Simulation summary

| formula | case | theory | remark | result |
|---|---|---|---|---|
| amorphous In-Ga-Zn oxide (In:Ga:Zn = 4:2:3) | In atom (bonded to 6 O; 3.64 Å from the defect) at interstitial H (charge -1; as H on metal; nearest metals In at 1.8 Å, In at 2.0 Å, Ga at 2.8 Å, Zn at 3.3 Å and Zn at 3.4 Å) | HSE06 on r2SCAN geometries | such values missed their lab check, which had only other elements; a learned potential made the glass; usually not the lowest form at this charge; includes a lasting rearrangement of the glass; the sign means little, as η is near 1 | ¹¹⁵In quadrupolar coupling constant C_Q 144 MHz |
| non-crystalline In₂O₃ | In atom (bonded to 6 O at 2.13 to 2.29 Å), defect-free, quenched sample 3 | r2SCAN with semicore states | such values missed their lab check, which had only other elements; a learned potential made the glass | ¹¹⁵In quadrupolar coupling constant C_Q 169 MHz |
| non-crystalline InGaZnO₄ | In atom (bonded to 5 O at 2.09 to 2.24 Å), defect-free, quenched sample 2 | r2SCAN | such values missed their lab check, which had only other elements; a learned potential made the glass | ¹¹⁵In quadrupolar coupling constant C_Q -189 MHz; EFG asymmetry parameter η 0.55 |
| amorphous phase of In-Ga-Zn-O with 2:1:1 cation stoichiometry | In atom (bonded to 6 O; 2.60 Å from the defect) at interstitial H (charge +1; as a hydroxyl; nearest metals Zn at 2.3 Å, Zn at 2.3 Å, In at 2.6 Å, Ga at 2.8 Å and In at 3.0 Å) | HSE06 on r2SCAN geometries | such values missed their lab check, which had only other elements; a learned potential made the glass | ¹¹⁵In quadrupolar coupling constant C_Q -223 MHz |
| amorphous oxide of In and Ga in the atomic ratio 3:1 | In atom (bonded to 6 O at 2.12 to 2.61 Å), defect-free, quenched sample 3 | r2SCAN with semicore states | such values missed their lab check, which had only other elements; a learned potential made the glass | ¹¹⁵In quadrupolar coupling constant C_Q 146 MHz |
| amorphous oxide of In and Zn in the atomic ratio 1:1 | In atom (neighbours O at 2.09, 2.15, 2.20, 2.28 and 2.35 Å; H at 1.97 Å; nearest metal In at 3.36 Å; 1.97 Å from the defect) at an O vacancy holding one H (charge +1; as H on metal; the missing O was bonded to 4 In; nearest metals In at 2.1 Å, In at 2.1 Å, In at 2.4 Å, In at 2.5 Å and In at 3.6 Å) | LAK on r2SCAN geometries | such values missed their lab check, which had only other elements; a learned potential made the glass | ¹¹⁵In quadrupolar coupling constant C_Q 197 MHz; EFG asymmetry parameter η 0.71 |
| amorphous phase of In-Ga-Zn-O with 3:1:2 cation stoichiometry | In atom (bonded to 5 O; to 6 O without the defect; 3.69 Å from the defect) at interstitial H (charge -1; as a hydroxyl; nearest metals Zn at 2.3 Å, In at 2.4 Å, In at 2.7 Å, In at 2.8 Å and In at 3.0 Å) | HSE06 on r2SCAN geometries | such values missed their lab check, which had only other elements; a learned potential made the glass; metals trap two of the electrons, and in HSE06 such forms are almost never as stable as charge +1; includes a lasting rearrangement of the glass | ¹¹⁵In quadrupolar coupling constant C_Q 156 MHz |
| amorphous phase of In-Ga-Zn-O with 4:1:1 cation stoichiometry | In atom (bonded to 5 O; 2.89 Å from the defect) at interstitial H (charge -1; as a hydroxyl; nearest metals In at 2.4 Å, In at 2.5 Å, In at 2.8 Å, In at 2.9 Å and In at 2.9 Å) | HSE06 on r2SCAN geometries | such values missed their lab check, which had only other elements; a learned potential made the glass; it may ionize in a larger cell; metals trap two of the electrons, and in HSE06 such forms are almost never as stable as charge +1; includes a lasting rearrangement of the glass; the sign means little, as η is near 1 | ¹¹⁵In quadrupolar coupling constant C_Q -321 MHz |
| amorphous oxide of In and Zn in the atomic ratio 1:3 | In atom (bonded to 6 O; 2.61 Å from the defect) at interstitial H (charge -1; as a hydroxyl; nearest metals Zn at 2.0 Å, Zn at 2.2 Å, Zn at 2.6 Å, In at 2.6 Å and Zn at 2.7 Å) | HSE06 on r2SCAN geometries | such values missed their lab check, which had only other elements; a learned potential made the glass; it may ionize in a larger cell; metals trap two of the electrons, and in HSE06 such forms are almost never as stable as charge +1 | ¹¹⁵In quadrupolar coupling constant C_Q 183 MHz |
| amorphous phase of In-Ga-Zn-O with 10:1:1 cation stoichiometry | In atom (bonded to 5 O; 2.91 Å from the defect) at interstitial H (charge +1; as a hydroxyl; nearest metals Zn at 2.2 Å, In at 2.5 Å, In at 2.6 Å, In at 2.7 Å and In at 2.9 Å) | r2SCAN | such values missed their lab check, which had only other elements; a learned potential made the glass | ¹¹⁵In quadrupolar coupling constant C_Q 199 MHz; EFG asymmetry parameter η 0.38 |
| amorphous phase of In-Ga-Zn-O with 3:1:1 cation stoichiometry | In atom (bonded to 6 O; 4.00 Å from the defect) at an O vacancy holding two H (charge 0; as two H on metals; the missing O was bonded to 2 In and 2 Zn; nearest metals Zn at 1.9 Å, In at 2.2 Å, Zn at 2.5 Å, In at 2.5 Å and Zn at 3.0 Å) | r2SCAN | such values missed their lab check, which had only other elements; a learned potential made the glass | ¹¹⁵In quadrupolar coupling constant C_Q 144 MHz; EFG asymmetry parameter η 0.89 |
| amorphous phase of In-Ga-Zn-O with 3:2:1 cation stoichiometry | In atom (bonded to 5 O at 2.05 to 2.40 Å), defect-free, quenched sample 1 | r2SCAN | such values missed their lab check, which had only other elements; a learned potential made the glass | ¹¹⁵In quadrupolar coupling constant C_Q 189 MHz; EFG asymmetry parameter η 0.68 |
| amorphous phase of In-Ga-Zn-O with 5:1:6 cation stoichiometry | In atom (bonded to 5 O at 2.03 to 2.21 Å), defect-free, quenched sample 4 | HSE06 on r2SCAN geometries | such values missed their lab check, which had only other elements; a learned potential made the glass | ¹¹⁵In quadrupolar coupling constant C_Q 402 MHz |
| amorphous oxide of In and Ga in the atomic ratio 1:1 | In atom (bonded to 6 O; 3.60 Å from the defect) at an O vacancy (charge 0; the missing O was bonded to 1 In and 2 Ga; nearest metals Ga at 1.6 Å, In at 1.6 Å, Ga at 2.7 Å, Ga at 3.0 Å and In at 3.2 Å) | LAK on r2SCAN geometries | such values missed their lab check, which had only other elements; a learned potential made the glass | ¹¹⁵In quadrupolar coupling constant C_Q -258 MHz |
| amorphous phase of In-Ga-Zn-O with 1:1:2 cation stoichiometry | In atom (bonded to 5 O; 3.65 Å from the defect) at interstitial H (charge +1; as a hydroxyl; nearest metals Zn at 2.3 Å, In at 2.6 Å, In at 2.8 Å, Ga at 2.8 Å and Zn at 3.3 Å) | HSE06 on r2SCAN geometries | such values missed their lab check, which had only other elements; a learned potential made the glass | ¹¹⁵In quadrupolar coupling constant C_Q -255 MHz |
| amorphous oxide of In and Zn in the atomic ratio 1:5 | In atom (bonded to 5 O; 3.42 Å from the defect) at an O vacancy holding one H (charge -1; as H on metal; the missing O was bonded to 4 Zn; nearest metals Zn at 1.8 Å, Zn at 1.9 Å, Zn at 2.1 Å, Zn at 2.7 Å and Zn at 3.1 Å) | r2SCAN | such values missed their lab check, which had only other elements; a learned potential made the glass; it may ionize in a larger cell; metals trap two of the electrons, and in HSE06 such forms are almost never as stable as charge +1 | ¹¹⁵In quadrupolar coupling constant C_Q 178 MHz; EFG asymmetry parameter η 0.81 |
| amorphous phase of In-Ga-Zn-O with 2:1:2 cation stoichiometry | In atom (neighbours O at 2.06, 2.08, 2.13, 2.20 and 2.28 Å; nearest metal Zn at 3.10 Å; 2.53 Å from the defect) at interstitial H (charge +1; as a hydroxyl; nearest metals In at 2.5 Å, Zn at 2.7 Å, In at 2.8 Å, Ga at 2.9 Å and In at 3.1 Å) | LAK on r2SCAN geometries | such values missed their lab check, which had only other elements; a learned potential made the glass; the sign means little, as η is near 1 | ¹¹⁵In quadrupolar coupling constant C_Q -334 MHz; EFG asymmetry parameter η 1 |
| amorphous oxide of In and Ga in the atomic ratio 1:2 | In atom (bonded to 5 O; 2.98 Å from the defect) at interstitial H (charge -1; as a hydroxyl; nearest metals In at 2.4 Å, In at 2.7 Å, In at 2.7 Å, In at 2.8 Å and In at 3.0 Å) | r2SCAN | such values missed their lab check, which had only other elements; a learned potential made the glass; it may ionize in a larger cell; metals trap two of the electrons, and in HSE06 such forms are almost never as stable as charge +1; includes a lasting rearrangement of the glass | ¹¹⁵In quadrupolar coupling constant C_Q -158 MHz; EFG asymmetry parameter η 0.74 |